DFT results

Task: estimate the r²SCAN+rVV10 result for LiYSeTe in P3m1 (remark: doubtful: it includes the strain energy of another functional's geometry).
Answer: formation energy -1.74 eV/atom

Task: estimate the PET-OMat-S (machine-learned potential) result for SrHfPdAs2 in I-4m2.
Answer: min. optical phonon freq. at Γ (imag. as negative) 63.68 cm^-1

Q: What does G0W0+BSE give for CuBC4N4 in P-43m?
A: The lowest direct exciton binding energy is 1.561 eV, the optical gap (lowest bright exciton) is 3.807 eV and the refractive index at λ = 589 nm from the Bethe–Salpeter equation is 1.909.

Q: What does GGA-PBEsol give for LaRh2In2B in P4/mmm (on the lattice of LaCo2In2B) (remark: without LO-TO splitting)?
A: The ω_max(Γ) is 586 cm^-1.